According to r²SCAN, the (131) surface of Zr$_{3}$ON (C2/m) (remark: on (131), next to Zr) has a r²SCAN barrier height ΔE‡ for dissociating adsorbed H$_{2}$ of 0.27 eV, a r²SCAN transition state energy for dissociative chemisorption of H$_{2}$ of -0.15 eV and a r2SCAN dissociative adsorption energy of H$_{2}$ (adjacent fragments) of -1.26 eV. At the r²SCAN level, the (010) surface of alpha-zinc orthovanadate (remark: on (010), nearest to O and Zn) shows a r²SCAN barrier height ΔE‡ for dissociating adsorbed H$_{2}$ of 0.62 eV, a H$_{2}$ dissociation barrier starting from the gas-phase molecule at the r2SCAN level of 0.503 eV, a r2SCAN dissociative adsorption energy of H$_{2}$ (adjacent fragments) of -0.23 eV and a r²SCAN transition state energy for dissociative chemisorption of H$_{2}$ of 0.50 eV. According to r²SCAN, the (110) surface of zinc-blende MgSe (F-43m) (remark: on (110), next to Mg and Se) has a r²SCAN barrier height ΔE‡ for dissociating adsorbed H$_{2}$ of 1.52 eV, a H$_{2}$ dissociation barrier starting from the gas-phase molecule at the r2SCAN level of 1.395 eV, a r2SCAN dissociative adsorption energy of H$_{2}$ (adjacent fragments) of 1.08 eV and a r²SCAN transition state energy for dissociative chemisorption of H$_{2}$ of 1.40 eV. At the r²SCAN level, the (100) surface of Gd3GaN (Pm-3m) (remark: on the Gd2N side of (100), next to Gd) shows a r²SCAN barrier height ΔE‡ for dissociating adsorbed H$_{2}$ of 0.21 eV, a H$_{2}$ dissociation barrier starting from the gas-phase molecule at the r2SCAN level of 0.07 eV, a r2SCAN dissociative adsorption energy of H$_{2}$ (adjacent fragments) of -2.12 eV and a r²SCAN transition state energy for dissociative chemisorption of H$_{2}$ of 0.07 eV. At the r²SCAN level, the (001) surface of Th$_{2}$Si$_{3}$ (Imm2) (remark: on the Th side of (001), next to Th) shows a r²SCAN barrier height ΔE‡ for dissociating adsorbed H$_{2}$ of 0.06 eV, a r2SCAN dissociative adsorption energy of H$_{2}$ (adjacent fragments) of -1.56 eV and a r²SCAN transition state energy for dissociative chemisorption of H$_{2}$ of -0.07 eV. At the r²SCAN level, the (100) surface of rock-salt YN (Fm-3m) (remark: on (100), next to N and Y) shows a r²SCAN barrier height ΔE‡ for dissociating adsorbed H$_{2}$ of 0.35 eV, a r2SCAN dissociative adsorption energy of H$_{2}$ (adjacent fragments) of -0.04 eV and a r²SCAN transition state energy for dissociative chemisorption of H$_{2}$ of 0.28 eV. At the r²SCAN level, the (110) surface of tetragonal tungsten disilicide (I4/mmm) (remark: on (110), next to W) shows a r²SCAN barrier height ΔE‡ for dissociating adsorbed H$_{2}$ of 0.08 eV, a r2SCAN dissociative adsorption energy of H$_{2}$ (adjacent fragments) of -0.70 eV and a r²SCAN transition state energy for dissociative chemisorption of H$_{2}$ of -0.66 eV. According to r²SCAN, the (31$\bar{1}$) surface of Nb$_{2}$NiSi$_{2}$ (C2/m) (remark: on (31−1), next to Nb) has a r²SCAN barrier height ΔE‡ for dissociating adsorbed H$_{2}$ of 0.13 eV, a r²SCAN transition state energy for dissociative chemisorption of H$_{2}$ of -0.57 eV and a r2SCAN dissociative adsorption energy of H$_{2}$ (adjacent fragments) of -1.88 eV. According to r²SCAN, the (111) surface of LuGe2 (Cmcm) (remark: on (111), next to Ge and Lu) has a r²SCAN barrier height ΔE‡ for dissociating adsorbed H$_{2}$ of 0.80 eV, a H$_{2}$ dissociation barrier starting from the gas-phase molecule at the r2SCAN level of 0.585 eV, a r2SCAN dissociative adsorption energy of H$_{2}$ (adjacent fragments) of 0.15 eV and a r²SCAN transition state energy for dissociative chemisorption of H$_{2}$ of 0.58 eV. At the r²SCAN level, the (11$\bar{2}$0) surface of TiCrC$_{2}$ (R$\bar{3}$m) (remark: on (11−20), next to C and Ti) shows a r²SCAN barrier height ΔE‡ for dissociating adsorbed H$_{2}$ of 0.15 eV. At the r²SCAN level, the (0001) surface of NaMg$_{3}$Ga$_{8}$ (P3m1) (remark: on the first side of (0001), nearest to Ga and Mg) shows a r²SCAN barrier height ΔE‡ for dissociating adsorbed H$_{2}$ of 0.74 eV, a H$_{2}$ dissociation barrier starting from the gas-phase molecule at the r2SCAN level of 0.689 eV, a r2SCAN dissociative adsorption energy of H$_{2}$ (adjacent fragments) of 0.08 eV and a r²SCAN transition state energy for dissociative chemisorption of H$_{2}$ of 0.69 eV. At the r²SCAN level, the (010) surface of AgMgInSe3 (Cm) (remark: on (010), next to In and Se) shows a r²SCAN barrier height ΔE‡ for dissociating adsorbed H$_{2}$ of 0.91 eV, a H$_{2}$ dissociation barrier starting from the gas-phase molecule at the r2SCAN level of 0.791 eV, a r2SCAN dissociative adsorption energy of H$_{2}$ (adjacent fragments) of 0.28 eV and a r²SCAN transition state energy for dissociative chemisorption of H$_{2}$ of 0.79 eV. At the r²SCAN level, the (010) surface of Sc$_{3}$GeSe$_{2}$ (Immm) (remark: on (010), next to Ge and Sc) shows a r²SCAN barrier height ΔE‡ for dissociating adsorbed H$_{2}$ of 0.89 eV, a H$_{2}$ dissociation barrier starting from the gas-phase molecule at the r2SCAN level of 0.705 eV, a r2SCAN dissociative adsorption energy of H$_{2}$ (adjacent fragments) of 0.66 eV and a r²SCAN transition state energy for dissociative chemisorption of H$_{2}$ of 0.70 eV. At the r²SCAN level, the (001) surface of PaSnSb (I4/mmm) (remark: on (001), next to Pa and Sb) shows a r²SCAN barrier height ΔE‡ for dissociating adsorbed H$_{2}$ of 1.05 eV, a H$_{2}$ dissociation barrier starting from the gas-phase molecule at the r2SCAN level of 0.896 eV, a r2SCAN dissociative adsorption energy of H$_{2}$ (adjacent fragments) of 0.60 eV and a r²SCAN transition state energy for dissociative chemisorption of H$_{2}$ of 0.90 eV. According to r²SCAN, the (102) surface of PrAgSb$_{2}$ (P4/nmm) (remark: on (102), nearest to Pr and Sb) has a r²SCAN barrier height ΔE‡ for dissociating adsorbed H$_{2}$ of 0.87 eV, a H$_{2}$ dissociation barrier starting from the gas-phase molecule at the r2SCAN level of 0.717 eV, a r2SCAN dissociative adsorption energy of H$_{2}$ (adjacent fragments) of 0.48 eV and a r²SCAN transition state energy for dissociative chemisorption of H$_{2}$ of 0.72 eV. According to r²SCAN, the (100) surface of DyEr$_{6}$S$_{8}$ (Fm$\bar{3}$m) (remark: on the ErS side of (100), next to Er) has a r²SCAN barrier height ΔE‡ for dissociating adsorbed H$_{2}$ of 0.90 eV, a H$_{2}$ dissociation barrier starting from the gas-phase molecule at the r2SCAN level of 0.748 eV, a r2SCAN dissociative adsorption energy of H$_{2}$ (adjacent fragments) of 0.02 eV and a r²SCAN transition state energy for dissociative chemisorption of H$_{2}$ of 0.75 eV. At the r²SCAN level, the (100) surface of anti-Th3P4-type La$_{4}$Bi$_{3}$ (remark: on the Bi side of (100), next to La) shows a r²SCAN barrier height ΔE‡ for dissociating adsorbed H$_{2}$ of 0.02 eV, a r²SCAN transition state energy for dissociative chemisorption of H$_{2}$ of -0.14 eV and a r2SCAN dissociative adsorption energy of H$_{2}$ (adjacent fragments) of -1.23 eV. At the r²SCAN level, the (10$\bar{1}$0) surface of Sc$_{5}$MgIn$_{3}$ (P6$_{3}$/mcm) (remark: on the ScMgIn side of (10−10), next to Sc) shows a r²SCAN barrier height ΔE‡ for dissociating adsorbed H$_{2}$ of 0.17 eV and a r²SCAN transition state energy for dissociative chemisorption of H$_{2}$ of -0.07 eV. At the r²SCAN level, the (001) surface of FeZr$_{3}$I$_{3}$ (P2$_{1}$/m) (remark: on (001), next to Zr) shows a r²SCAN barrier height ΔE‡ for dissociating adsorbed H$_{2}$ of 0.80 eV, a H$_{2}$ dissociation barrier starting from the gas-phase molecule at the r2SCAN level of 0.691 eV, a r2SCAN dissociative adsorption energy of H$_{2}$ (adjacent fragments) of 0.58 eV and a r²SCAN transition state energy for dissociative chemisorption of H$_{2}$ of 0.69 eV. According to r²SCAN, the (211) surface of Nd$_{3}$Se$_{4}$ (I$\bar{4}$3d) (remark: on the first side of (211), next to Nd) has a r²SCAN barrier height ΔE‡ for dissociating adsorbed H$_{2}$ of 0.14 eV, a r2SCAN dissociative adsorption energy of H$_{2}$ (adjacent fragments) of -1.32 eV and a r²SCAN transition state energy for dissociative chemisorption of H$_{2}$ of -0.02 eV. According to r²SCAN, the (001) surface of Mn$_{4}$Al$_{11}$ (P$\bar{1}$) (remark: on (001), next to Mn) has a r²SCAN barrier height ΔE‡ for dissociating adsorbed H$_{2}$ of 0.07 eV and a r²SCAN transition state energy for dissociative chemisorption of H$_{2}$ of -0.22 eV. According to r²SCAN, the (101) surface of CdAu2GeTe2Se2 (C2) (remark: on (101), next to Au) has a r²SCAN barrier height ΔE‡ for dissociating adsorbed H$_{2}$ of 0.71 eV, a H$_{2}$ dissociation barrier starting from the gas-phase molecule at the r2SCAN level of 0.627 eV, a r2SCAN dissociative adsorption energy of H$_{2}$ (adjacent fragments) of 0.40 eV and a r²SCAN transition state energy for dissociative chemisorption of H$_{2}$ of 0.63 eV. At the r²SCAN level, the (10$\bar{1}$) surface of Sc$_{6}$S$_{5}$ (C2/m) (remark: on (10−1), next to Sc) shows a r²SCAN barrier height ΔE‡ for dissociating adsorbed H$_{2}$ of 0.36 eV, a H$_{2}$ dissociation barrier starting from the gas-phase molecule at the r2SCAN level of 0.18 eV, a r2SCAN dissociative adsorption energy of H$_{2}$ (adjacent fragments) of -1.12 eV and a r²SCAN transition state energy for dissociative chemisorption of H$_{2}$ of 0.18 eV. According to r²SCAN, the (10$\bar{1}$0) surface of Ti$_{3}$C$_{2}$P (P6$_{3}$/mmc) (remark: on (10−10), next to C and Ti) has a r²SCAN barrier height ΔE‡ for dissociating adsorbed H$_{2}$ of 0.61 eV and a r²SCAN transition state energy for dissociative chemisorption of H$_{2}$ of 0.46 eV.